First-principles data

compound	symmetry	case	method	relaxation-induced lowering of the step energy E_step per repeat unit along the edge [meV]	number of extra broken bonds per step period relative to the terraces (2.94 Å cutoff)	repeat distance along the step [angstrom]	height of the surface step [angstrom]
cubic Co	Fm-3m, #225	[011] step on the (100) surface, obtained from the unreconstructed stepped (5 -1 1) surface with single-layer steps and 6.1 Å terraces	PBEsol	38	1	2.45	1.73